{"formula": "MgGa2Se2Te2", "sg": "C2", "case": "In substituting for Mg, 1 in 5", "xc": "DFT-PBEsol", "remark": "doubtful", "substitution energy [eV]": 1.85}